Calculated properties

Sn2InCo in P-6m2
functional: r2SCAN+rVV10
remark: doubtful: it includes the strain energy of another functional's geometry
enthalpy of formation: 0.09 eV atom⁻¹

AuInSe2 in I4/mcm
functional: PBE
remark: doubtful
density of electronic states g(E) within roughly 0.2 eV on either side of the Fermi level: 0.230 states/eV per atom

ZnCd2SeTe2 in Imm2, sheared by +2.25% between the [010] and [001] axes
functional: r2SCAN
calculated Eg: 1.25 eV

SnGe2SiO8 in Cmm2
functional: r2SCAN
me*: 0.28 m0

W2NbCrN4 in P3m1, +2% biaxial strain in the (0001) plane
functional: r2SCAN
cell length a: 2.897 Å
c: 22.23 Å
mass density: 11.69 g/cc
average nearest-neighbor distance: 2.149 Å
minimum first-shell coordination distance d_min of Cr: 2.083 Å
longest Cr–neighbour distance in the first coordination sphere: 2.119 Å

CrWTaC in P-3m1, +1.2% strain applied along the [0001] axis
functional: r2SCAN
calculated Eg: 0.00 eV

Ga6SeS5 in Cm, (100) plane strained biaxially by +3%, remaining dimensions unchanged
functional: SevenNet-l3i5+D3(BJ) (machine-learned potential)
strain energy: 11.26 meV atom⁻¹
mean in-plane stress σ∥ (positive = tensile): 2.511 GPa

Cs2LiSbCl6 in P4/mmm, P4/mmm order with 33% unlike pairs
functional: PET-OMat-S+D3(BJ) (machine-learned potential)
volume: 30.1 Å³ per atom